HISS gives the complex formed by W on the Hf site and a H interstitial (W(Hf)–H(i)) in HZO (HfZrO4) (space group Pc, No. 7) (N↑ − N↓ equivalent to 0 μB at q = +3 and 1 μB at q = +2) (remark: the pair isn't bound at some charges; from an extrapolated curve; such barriers missed their lab check, and real ones can be far lower) a classical activation energy for electron capture at charge +3, from the CC diagram of 1.28 eV.
PBEsol gives diffusion of the interstitial H along the coincidence interface of IrAl(110) with Ta-terminated WC-type TaN(0001) (matched at 9:16 surface cells, rotated by 5.9°, TaN strained by -0.4% and -4.2%) (remark: the same calculation in r2SCAN missed its lab check; an idealized interface) a [001] migration barrier of 0.67 eV, a [1-10] migration barrier of 0.67 eV, a lowest activation energy for migration along the boundary minus that in the bulk of 0.11 eV and a migration barrier in the easiest direction minus the bulk's, plus the segregation energy of -1.40 eV.
RPBE on r2SCAN geometries gives Si diffusion via vacancies in zirconium carbide (ZrC) (space group Fm-3m, No. 225) (substitutional on the C site, paired with V_C) (remark: the same calculation in r2SCAN missed its lab check) a Q at fixed vacancy concentration of 2.35 eV.
r2SCAN-D4/SMD//B3LYP-D4 predicts that the reaction in water with reactants H3PO4 and Ti(OH)(OSiH3)3 and products Ti(OH)(OSiH3)2(OP(O)(OH)2) and SiH3(OH) (1 M undissociated species in pure water, implicit solvent only) (remark: checked against only a few measurements) has a change in Gibbs energy on reaction at 25 °C of 8.1 kJ/mol.
PBEsol predicts that the band of the symmetric C-H stretch of CH3 bonded to Si (3 modes per cell) at the reacting site after the step SiMe3(NMe2) → SiMe3* + NMe2* on α-quartz SiO2(0001), bare and siloxane-reconstructed (in-plane cell area of 1.4 nm²) (remark: not checked against measurements; the product may have lower forms; rough, from few k-points) has an in-plane IR intensity per cell (x + y) of 5.1 km/mol.
BEEF-vdW on rev-vdW-DF2 geometries gives an ordered monolayer of the thiol C11H22S (R-SH → RS* + H*, R = undec-10-enyl, H* on a surface anion) on pristine (110) surface of rutile SnO2 (molecules packed at 4.66 per nm², 2 to a cell) (remark: this kind of calculation missed its lab check; sensitive to the slab's thickness; such changes were mostly too negative; may be far off, as the layer closes the slab's gap) a Φ_coated − Φ_uncoated (step in E_vac at zero band bending) of -2.20 eV.
HSE06 predicts that the complex formed by N on the As site and a H interstitial (N(As)–H(i)) in ZB gallium arsenide (total spin moment of 1 μB in the 0 charge state and 0 μB in the -1 charge state, with a metastable structure in the -1 charge state) has a (-/0) acceptor level above the valence band of 1.35 eV and a (-/0) acceptor level below the conduction band of 0.01 eV.
r2SCAN+rVV10 gives one calcium atom on an unsupported 1T-HfSe2 monolayer with two selenium vacancies, one on each side, at the closest possible distance (at the top of the penetration barrier) a deformation energy, E_def, of the 2D sheet of 1.93 eV.
rev-vdW-DF2 gives an ordered monolayer of the carboxylic acid C9H18O2 (R-COOH → RCOO* + ½ H2, R = octyl) on bare β-Mo2N-type tetragonal W2N(001) (molecules packed at 5.46 per nm², 1 to a cell) a tail gauche bond count of 0 per cell, a mean molecule–substrate bond count of 2 per molecule and a mean d(O_mol–W_surf) of 2.10 Å.
PBEsol on rescaled r2SCAN geometries gives a free-standing (111) nanofilm (thickness 1.77 nm) of ruthenium monosilicide (RuSi) (space group Pm-3m, No. 221) (21-atomic-layer slab, Si termination on both surfaces, 300 K, current ∥ [10-1]) (remark: not checked against measurements) a ballistic conductance per unit width at E − E_F = +0.1 eV of 9.04 G₀/nm.
spin-polarized r2SCAN+rVV10 on geometries relaxed without spin gives a short-circuited RuO2(100)/Hf0.5Zr0.5O2(001)/RuO2(100) capacitor with a polar Pca2_1 film and O-terminated electrodes (8 cation planes thick, ordered alloy, rutile RuO2 strained to fit the film, abrupt single-domain model, polarization counted from cubic fluorite, with 1/2 O added and 1/2 H added for each outermost cation at its top interface, at the bottom electrode) (remark: the same calculation in r2SCAN+rVV10 missed its lab check; sensitive to spin; includes any change in the interface's bonding) an electron barrier change ΔΦ_n upon polarization switching (away from the electrode minus toward it) of 1.71 eV.
ωB97M-V/SMD//B3LYP-D4 predicts that the aqueous cleavage of the Si-N bond of Si(NH2)3-NH2 (a cluster model of silicon nitride) by OH⁻ (2 further explicit waters, etchant at 1 mol/L, associative path) (remark: this method missed its lab check; in ωB97M-V/SMD it lies below a neighboring minimum, so is no barrier from that side) has a Gibbs free energy of the second transition state (H transfer) relative to the separated reactants at 25 °C of 40.6 kJ/mol.
r2SCAN molecular dynamics predicts that one impact of a neutral 5 eV F atom on clean (100) surface of TiN (normal incidence, impact parameter 1.08 Å to a topmost N and 1.12 Å to Ti at 0.2 Å below the top, T = 0 K, at maximum force on the projectile) (remark: one trajectory, not a mean) has a net force on the projectile of 26.8 eV/Å, a r_NN(projectile–Ti) of 1.43 Å and an instantaneous penetration depth of the projectile from the topmost host atom (negative above it) of -0.88 Å.
r2SCAN predicts that substitutional C on the Si sublattice with added H, close to the interface of SiO2 on 4H-SiC(11-20) (depth 0.9 Å in 4H-SiC, interface 1) (remark: one site in one model; this method missed its lab check) has a relaxed C-H bond length, charge +1 of 1.090 Å, a harmonic C-H stretch frequency at charge +1 of 3076 cm⁻¹, a C-H stretch wavenumber with anharmonic correction, charge +1 of 2942 cm⁻¹, a harmonic C-D stretching-mode wavenumber in the +1 charge state of 2258 cm⁻¹ and an anharmonic C–D stretching-mode wavenumber (q = +1) of 2186 cm⁻¹.
HSE06 predicts that Ir on the Zn site (Ir(Zn)) in cubic zinc telluride (atoms exchanged with reservoirs of the pure elements) (remark: a hybrid suits this metal reservoir poorly; not checked against measurements) has a formation energy with the Fermi level at midgap of 2.72 eV, a defect charge state q (E_F at midgap) of 0.00 e, a ΔE_f(q = +1) with the Fermi energy at the VBM of 2.41 eV, a ΔE_f(q = 0) with the Fermi energy at the VBM of 2.72 eV and a ΔE_f(q = -1) with the Fermi energy at the VBM of 4.05 eV.
r2SCAN on HSE06 geometries predicts that the complex formed by S on the O site and W on the Hf site (S(O)–W(Hf)) in monoclinic hafnium oxide (charge 0, spin 1, on the O site with 3 Hf at a mean 2.08 Å, about C1 symmetry, nucleus: Hf with 7 O at 2.04 to 2.25 Å, 3.34 Å from the atom with the most spin) has a N↑ − N↓ in the atom's Voronoi cell of 0.007 electrons.
RPBE//rev-vdW-DF2 predicts that Si3H8(ads) → SiH3SiH2SiH2(ads) + H(ads) on Si-terminated tetragonal MoSi2(112), C6H6-precovered at 1.8 nm⁻² (in-plane cell area 1.65 nm²) (remark: any barrier to entering the layer is left out) has an E_TS − E(gas-phase reactant) of 1.07 eV.
r2SCAN+rVV10 predicts that S-covered Ag(111) at a coverage of 4.6 S atoms/nm², starting from the clean surface (surface area of 0.86 nm² per cell) (remark: a rebuilt layer, which a real surface needn't reach; this method missed its lab check on level shifts) has a surface work function of 5.39 eV and a work function shift with respect to the unmodified surface of 0.88 eV.
r2SCAN with HSE06 band edges gives Li on the Ba site (Li(Ba)) in tetragonal barium titanate (space group P4mm, No. 99) (dopant-favourable growth limit, (Δμ_Li, Δμ_Ba) = (-3, -5.78) eV with respect to the elements) (remark: the perfect host is probably unstable at 0 K; not checked against measurements) a ΔE_f(q = +1) with the Fermi energy at the VBM of 1.85 eV, a ΔE_f(q = -1) with the Fermi energy at the VBM of 2.84 eV and a formation energy with the Fermi level at midgap of 1.19 eV.
HSE06 predicts that interstitial O near the interface of amorphous HfO2 on amorphous Al2O3 (4.4 Å into the amorphous HfO2 from interface 2, bonded to 1 Hf + 2 O at charge +2, bonded to 3 Hf at charge -2) (remark: one site in one model; a metastable level; not converged with the cell's size; this method missed its lab check; includes rebonding) has a mass-weighted displacement ΔQ between charge states 0 and -1 of 22.7 amu^½ Å.
HSE06 on r2SCAN+rVV10 geometries gives monoclinic (P21/c) HfO2 with Si on 6.25% of the cation sites and Sn on 6.25% of the cation sites (stress-free, one quasi-random Hf28Si2Sn2O64 cell) (remark: not checked against measurements; the polar phase is strongly distorted) an energy relative to the polar orthorhombic Pca2_1 phase of -44.6 meV per formula unit.
LAK with a full core hole on r2SCAN geometries gives an O atom (neighbours In at 2.12 Å (which has 5 O), In at 2.13 Å (5 O), In at 2.18 Å (5 O)) in amorphous indium zinc oxide with an atomic In:Zn ratio of 2:1 (melt-quench model no. 5, without defects, 1 eV smearing, energy calibration from the experimental ZnO peak position) (remark: such values missed their lab check; a learned potential made the glass) a rising-edge energy at 0.25 Mb in the O K-edge absorption spectrum of 531.55 eV, a center of gravity of the O K-edge absorption from 528 to 548 eV of 538.07 eV, an O K-edge XAS peak position (1st of 2 peaks) of 533.1 eV and an O K-edge photoabsorption peak location (no. 2 of 2) of 535.8 eV.
PBE0-D3(BJ) on r2SCAN+rVV10 geometries gives the reaction Si-C + CH3OH → Si-OCH3 + H-C of one molecule with one Si-C bond in a-SiBCN (8 at.% H, Si28B24N54C8H10 supercell) (for one 1.82 Å bond between the attacked Si (bound to 3 N, 1 C) and the leaving C (bound to 1 B, 2 Si, at 106° and 133° to the bond), selected for a low-energy transition state) (remark: the glass is a bond-switching model; this glass's gap and easiest reactions may be those of defects; the attacked bond doesn't fully break) a computed electronic gap of the cell at k = 0 in the transition state (TS) of 4.12 eV and a computed band gap E_g of the simulation cell (Γ point, product) of 4.21 eV.
B2GP-PLYP-D3(BJ)//ωB97X-D3(BJ) predicts that the gas-phase dissociative ionization e⁻ + Cr(CO)4(N2) → Cr(CO)4 + N2⁺ + 2 e⁻ (remark: this method's mean absolute error is over its lab check's limit) has an E_th (thermochemical, 0 K) of 16.61 eV.